Calculated properties

Compound, System, Method, Remark, "log10 of the net turnover frequency in s⁻¹ at 150 °C, neglecting competing reactions", "log10 of the net turnover frequency in s⁻¹ at 250 °C, neglecting competing reactions", "log10 of the net turnover frequency in s⁻¹ at 350 °C, neglecting competing reactions", "log10 of the net turnover frequency in s⁻¹ at 450 °C, neglecting competing reactions"
(101) surface of α-cristobalite SiO2 with 4.9 Si–H bonds per nm², "reaction Si-H* + MoCl5 → Si-Cl* + MoHCl4, surface cell area 1.63 nm², p = 10 Pa", transition-state theory on r2SCAN+rVV10, this method missed its lab check on sticking probabilities, -5.8, -4.9, -4.2, -3.7
"a-Si3N4 with chemisorbed MoCl4 (NH2: 4.3 nm⁻², NH: 4.3 nm⁻², formed via N-H* + MoCl5 → N-MoCl4* + HCl)", "reaction MoCl4* + H2 → MoHCl3* + HCl, surface cell area 1.16 nm², p = 10 Pa", transition-state theory on optB88-vdW//r2SCAN+rVV10, not checked against measurements; its edge-sharing tetrahedra may be unusually reactive; one patch of a glass that a learned potential made; the adsorbed by-product has given its proton to another atom; the precursor's own reaction is doubtful; the slab has a lower form, -10.0, -7.7, -6.1, -5.0